Simulation summary

r²SCAN on HSE06 geometries run on monoclinic HfO2 (space group P21/c), Nb on Hf's site, charge 0, spin 1/2, about C1 symmetry, nucleus: O with 1 Nb at 2.16 Å and 3 Hf at 2.16 to 2.26 Å, 2.16 Å from the atom with the most spin (remark: in a test radical the isotropic part was over 25% off the all-electron value) finished: isotropic part of the ¹⁷O hyperfine tensor = -1.67 MHz, axial component of the ¹⁷O hyperfine tensor, (A∥ − A_iso)/2 = -3.75 MHz